Simulation summary

InGaZnO4 (amorphous, low density, 4.75 g/cm³), O atom (bonded to 2 In and 1 Ga; 3.18 Å from the defect) at interstitial H (charge +1; as a hydroxyl; nearest metals Ga at 2.4 Å, In at 2.7 Å, Zn at 2.9 Å, In at 2.9 Å and Zn at 3.2 Å) by r²SCAN (remark: not checked against measurements; a learned potential made the glass; without the cell's charged background, about 0.2 eV higher per unit of positive charge; with the core hole its sign may differ) -> O 1s XPS binding energy shift (initial-state approximation) referenced to the mean of all O sites in the defect-free film -0.26 eV, O 1s binding energy shift without final-state effects, relative to the same atom in the absence of the defect 0.05 eV
In2O3 in the amorphous state, O atom (bonded to 4 In; 3.23 Å from the defect) at an O vacancy (charge +2; the missing O was bonded to 3 In; nearest metals In at 2.2 Å, In at 2.6 Å, In at 2.7 Å, In at 3.4 Å and In at 3.7 Å) by r²SCAN (remark: not checked against measurements; a learned potential made the glass; includes a lasting rearrangement of the glass; without the cell's charged background, about 0.2 eV higher per unit of positive charge; with the core hole its sign may differ) -> O 1s XPS binding energy shift (initial-state approximation) referenced to the mean of all O sites in the defect-free film 0.27 eV, O 1s binding energy shift without final-state effects, relative to the same atom in the absence of the defect 0.15 eV
amorphous multicomponent oxide with In, Ga and Zn cations in a mole ratio of 3:2:1, O atom (neighbours Ga at 2.00 Å (which has 6 O), Zn at 2.02 Å (4 O), In at 2.19 Å (5 O), In at 2.35 Å (5 O)), quenched structure 2, no defects by r²SCAN (remark: not checked against measurements; a learned potential made the glass) -> O 1s XPS binding energy shift (initial-state approximation) referenced to the mean of all O sites in the defect-free film -0.38 eV
a-InGaO (In:Ga = 3:1), O atom (bonded to 4 In; 2.83 Å from the defect) at an O vacancy (charge 0; the missing O was bonded to 2 In and 1 Ga; nearest metals Ga at 1.6 Å, In at 2.0 Å, In at 2.6 Å, In at 2.9 Å and In at 3.7 Å) by r²SCAN (remark: not checked against measurements; a learned potential made the glass; with the core hole its sign may differ) -> O 1s XPS binding energy shift (initial-state approximation) referenced to the mean of all O sites in the defect-free film 0.21 eV, O 1s binding energy shift without final-state effects, relative to the same atom in the absence of the defect 0.08 eV
a-InGaO (In:Ga = 1:1), O atom (bonded to 1 In and 2 Ga; 2.67 Å from the defect) at an O vacancy holding two H (charge +2; as one H on metal and a hydroxyl; the missing O was bonded to 1 In and 2 Ga; nearest metals Ga at 1.8 Å, Ga at 1.9 Å, In at 2.4 Å, Ga at 3.4 Å and In at 3.8 Å) by r²SCAN (remark: not checked against measurements; a learned potential made the glass; without the cell's charged background, about 0.2 eV higher per unit of positive charge; with the core hole its sign may differ) -> O 1s XPS binding energy shift (initial-state approximation) referenced to the mean of all O sites in the defect-free film 0.94 eV, O 1s binding energy shift without final-state effects, relative to the same atom in the absence of the defect 0.49 eV
amorphous In-Ga-Zn oxide (In:Ga:Zn = 4:2:3), O atom (bonded to 2 In and 1 Ga; to 3 In and 1 Ga without the defect; 2.46 Å from the defect) at an O vacancy (charge +2; the missing O was bonded to 4 In; nearest metals In at 2.3 Å, In at 2.3 Å, In at 2.6 Å, In at 2.6 Å and In at 3.3 Å) by r²SCAN (remark: not checked against measurements; a learned potential made the glass; without the cell's charged background, about 0.2 eV higher per unit of positive charge; with the core hole its sign may differ) -> O 1s XPS binding energy shift (initial-state approximation) referenced to the mean of all O sites in the defect-free film 0.11 eV, O 1s binding energy shift without final-state effects, relative to the same atom in the absence of the defect 0.50 eV
a-InZnO (In:Zn = 1:5), O atom (bonded to 3 In and 1 Zn; 3.94 Å from the defect) at interstitial H (charge +1; as a hydroxyl; nearest metals Zn at 2.4 Å, Zn at 2.4 Å, Zn at 2.6 Å, Zn at 2.7 Å and Zn at 2.7 Å) by r²SCAN (remark: not checked against measurements; a learned potential made the glass; without the cell's charged background, about 0.2 eV higher per unit of positive charge; with the core hole its sign may differ) -> O 1s XPS binding energy shift (initial-state approximation) referenced to the mean of all O sites in the defect-free film 0.04 eV, O 1s binding energy shift without final-state effects, relative to the same atom in the absence of the defect 0.04 eV
amorphous In-Ga-Zn oxide (In:Ga:Zn = 1:1:2), O atom (bonded to 1 In, 1 Ga and 2 Zn; 2.86 Å from the defect) at an O vacancy (charge 0; the missing O was bonded to 2 In and 2 Zn; nearest metals Zn at 1.7 Å, In at 2.0 Å, In at 2.1 Å, Zn at 2.4 Å and In at 3.2 Å) by r²SCAN (remark: not checked against measurements; a learned potential made the glass; with the core hole its sign may differ) -> O 1s XPS binding energy shift (initial-state approximation) referenced to the mean of all O sites in the defect-free film 0.23 eV, O 1s binding energy shift without final-state effects, relative to the same atom in the absence of the defect 0.21 eV
a-InZnO (In:Zn = 5:1), O atom (bonded to 3 In and 1 Zn; 3.88 Å from the defect) at an O vacancy holding two H (charge +2; as one H on metal and a hydroxyl; the missing O was bonded to 4 In and 1 Zn; nearest metals Zn at 2.0 Å, In at 2.3 Å, In at 2.6 Å, In at 2.7 Å and In at 2.8 Å) by r²SCAN (remark: not checked against measurements; a learned potential made the glass; without the cell's charged background, about 0.2 eV higher per unit of positive charge; with the core hole its sign may differ) -> O 1s XPS binding energy shift (initial-state approximation) referenced to the mean of all O sites in the defect-free film 0.46 eV, O 1s binding energy shift without final-state effects, relative to the same atom in the absence of the defect 0.13 eV
amorphous multicomponent oxide with In, Ga and Zn cations in a mole ratio of 3:1:2, O atom (bonded to 2 In and 1 Ga; 3.56 Å from the defect) at an O vacancy (charge 0; the missing O was bonded to 4 In; nearest metals In at 1.7 Å, In at 2.1 Å, In at 2.2 Å, In at 2.4 Å and Ga at 3.4 Å) by r²SCAN (remark: not checked against measurements; a learned potential made the glass; includes a lasting rearrangement of the glass; with the core hole its sign may differ) -> O 1s XPS binding energy shift (initial-state approximation) referenced to the mean of all O sites in the defect-free film -0.49 eV, O 1s binding energy shift without final-state effects, relative to the same atom in the absence of the defect -0.11 eV
a-GaZnO (Ga:Zn = 5:1), O atom (bonded to 3 Ga; 3.68 Å from the defect) at an O vacancy holding one H (charge +1; as H on metal; the missing O was bonded to 2 Ga and 2 Zn; nearest metals Ga at 1.9 Å, Zn at 2.0 Å, Zn at 2.3 Å, Ga at 2.4 Å and Ga at 3.2 Å) by r²SCAN (remark: not checked against measurements; a learned potential made the glass; without the cell's charged background, about 0.2 eV higher per unit of positive charge; with the core hole its sign may differ) -> O 1s XPS binding energy shift (initial-state approximation) referenced to the mean of all O sites in the defect-free film -0.20 eV, O 1s binding energy shift without final-state effects, relative to the same atom in the absence of the defect 0.04 eV
a-GaZnO (Ga:Zn = 1:1), O atom (bonded to 1 Ga and 2 Zn; 2.81 Å from the defect) at an O vacancy holding one H (charge +1; as H on metal; the missing O was bonded to 3 Ga; nearest metals Ga at 1.7 Å, Ga at 2.0 Å, Ga at 2.7 Å, Zn at 3.2 Å and Zn at 3.2 Å) by r²SCAN (remark: not checked against measurements; a learned potential made the glass; without the cell's charged background, about 0.2 eV higher per unit of positive charge; with the core hole its sign may differ) -> O 1s XPS binding energy shift (initial-state approximation) referenced to the mean of all O sites in the defect-free film -0.25 eV, O 1s binding energy shift without final-state effects, relative to the same atom in the absence of the defect 0.09 eV
Ga2O3 in the amorphous state, O atom (bonded to 3 Ga; 2.67 Å from the defect) at an O vacancy holding two H (charge +2; as one H on metal and a hydroxyl; the missing O was bonded to 3 Ga; nearest metals Ga at 1.8 Å, Ga at 1.9 Å, Ga at 2.2 Å, Ga at 2.8 Å and Ga at 2.9 Å) by r²SCAN (remark: not checked against measurements; a learned potential made the glass; without the cell's charged background, about 0.2 eV higher per unit of positive charge; with the core hole its sign may differ) -> O 1s XPS binding energy shift (initial-state approximation) referenced to the mean of all O sites in the defect-free film -0.16 eV, O 1s binding energy shift without final-state effects, relative to the same atom in the absence of the defect 0.12 eV
amorphous multicomponent oxide with In, Ga and Zn cations in a mole ratio of 1:3:2, O atom (bonded to 1 In and 3 Zn; 3.31 Å from the defect) at an O vacancy (charge 0; the missing O was bonded to 2 In, 1 Ga and 1 Zn; nearest metals In at 1.4 Å, Ga at 1.6 Å, In at 2.5 Å, Zn at 2.6 Å and Ga at 3.7 Å) by r²SCAN (remark: not checked against measurements; a learned potential made the glass; with the core hole its sign may differ) -> O 1s XPS binding energy shift (initial-state approximation) referenced to the mean of all O sites in the defect-free film -0.41 eV, O 1s binding energy shift without final-state effects, relative to the same atom in the absence of the defect 0.09 eV
amorphous multicomponent oxide with In, Ga and Zn cations in a mole ratio of 3:1:1, O atom (neighbours Zn at 1.93 Å (which has 4 O), Zn at 1.94 Å (4 O), Zn at 1.96 Å (4 O), In at 2.09 Å (5 O); 2.98 Å from the defect) at an O vacancy (charge +2; the missing O was bonded to 2 In and 2 Zn; nearest metals Zn at 2.2 Å, Zn at 2.7 Å, In at 2.9 Å, Ga at 3.1 Å and Ga at 3.1 Å) by r²SCAN (remark: not checked against measurements; a learned potential made the glass; without the cell's charged background, about 0.2 eV higher per unit of positive charge; with the core hole its sign may differ) -> O 1s XPS binding energy shift (initial-state approximation) referenced to the mean of all O sites in the defect-free film 0.36 eV, O 1s binding energy shift without final-state effects, relative to the same atom in the absence of the defect 0.47 eV
amorphous multicomponent oxide with In, Ga and Zn cations in a mole ratio of 5:1:6, O atom (bonded to 3 In and 1 Ga; 3.44 Å from the defect) at interstitial H (charge +1; as a hydroxyl; nearest metals Zn at 2.2 Å, Zn at 2.3 Å, Zn at 2.4 Å, In at 2.8 Å and In at 2.9 Å) by r²SCAN (remark: not checked against measurements; a learned potential made the glass; without the cell's charged background, about 0.2 eV higher per unit of positive charge; with the core hole its sign may differ) -> O 1s XPS binding energy shift (initial-state approximation) referenced to the mean of all O sites in the defect-free film 0.57 eV, O 1s binding energy shift without final-state effects, relative to the same atom in the absence of the defect -0.05 eV
a-InZnO (In:Zn = 2:1), O atom (bonded to 2 In and 2 Zn; 3.51 Å from the defect) at interstitial H (charge +1; as a hydroxyl; nearest metals Zn at 2.4 Å, In at 2.7 Å, In at 2.7 Å, Zn at 2.8 Å and In at 2.9 Å) by r²SCAN (remark: not checked against measurements; a learned potential made the glass; includes a lasting rearrangement of the glass; without the cell's charged background, about 0.2 eV higher per unit of positive charge; with the core hole its sign may differ) -> O 1s XPS binding energy shift (initial-state approximation) referenced to the mean of all O sites in the defect-free film -0.22 eV, O 1s binding energy shift without final-state effects, relative to the same atom in the absence of the defect -0.03 eV
amorphous multicomponent oxide with In, Ga and Zn cations in a mole ratio of 1:2:1, O atom (bonded to 3 Ga; 3.35 Å from the defect) at interstitial H (charge -1; as a hydroxyl; nearest metals Zn at 2.3 Å, Ga at 2.4 Å, Zn at 2.9 Å, In at 2.9 Å and Ga at 3.0 Å) by r²SCAN (remark: not checked against measurements; a learned potential made the glass; metals trap two of the electrons, and in HSE06 such forms are almost never as stable as charge +1; includes a lasting rearrangement of the glass; without the cell's charged background, about 0.2 eV higher per unit of positive charge; with the core hole its sign may differ) -> O 1s XPS binding energy shift (initial-state approximation) referenced to the mean of all O sites in the defect-free film 0.11 eV, O 1s binding energy shift without final-state effects, relative to the same atom in the absence of the defect -0.36 eV
amorphous multicomponent oxide with In, Ga and Zn cations in a mole ratio of 2:1:1, O atom (bonded to 2 In and 2 Zn; 3.37 Å from the defect) at interstitial H (charge -1; as H on metal; nearest metals Ga at 1.8 Å, In at 2.1 Å, Zn at 2.6 Å, Zn at 2.7 Å and In at 3.0 Å) by r²SCAN (remark: not checked against measurements; a learned potential made the glass; usually not the lowest form at this charge; without the cell's charged background, about 0.2 eV higher per unit of positive charge; with the core hole its sign may differ) -> O 1s XPS binding energy shift (initial-state approximation) referenced to the mean of all O sites in the defect-free film -0.20 eV, O 1s binding energy shift without final-state effects, relative to the same atom in the absence of the defect 0.02 eV
amorphous multicomponent oxide with In, Ga and Zn cations in a mole ratio of 2:1:2, O atom (bonded to 1 In and 2 Ga; to 1 In and 3 Ga without the defect; 3.56 Å from the defect) at interstitial H (charge +1; as a hydroxyl; nearest metals Zn at 2.4 Å, In at 2.5 Å, Ga at 2.5 Å, Ga at 2.5 Å and Zn at 2.6 Å) by r²SCAN (remark: not checked against measurements; a learned potential made the glass; without the cell's charged background, about 0.2 eV higher per unit of positive charge; with the core hole its sign may differ) -> O 1s XPS binding energy shift (initial-state approximation) referenced to the mean of all O sites in the defect-free film 0.21 eV, O 1s binding energy shift without final-state effects, relative to the same atom in the absence of the defect -0.19 eV